Calculated properties

When Tc replacing Zr (Tc_Zr) in monoclinic O2Zr (net spin 1 μB at charge -4 and 0 μB at charge -5) is calculated with r2SCAN (remark: one charge is never the lowest (negative U); such energies were too low in their lab check), the vertical photoionization energy (electron release from charge -5) is 0.90 eV.